* thallium(I) sulfide in No. 194: r2SCAN meta-GGA density ρ 7.69 g/cm^3, formation energy ΔE_cp relative to the most competing phases 10 meV atom⁻¹, E_coh per atom 2.80 eV atom⁻¹ [experiment: Tl2S (R-3): density 8.39 g/cm³ (298 K), cohesive energy 2.52 eV per atom (heats of formation)]
* MgAc2SiO6 in No. 225: r2SCAN meta-GGA V/N 12 Å^3/atom
* Zr2Si2TeSe in No. 99: r2SCAN meta-GGA E_f -1.0 eV atom⁻¹
* Os2TaIn in Fm-3m: r2SCAN meta-GGA bulk modulus B_0 270 GPa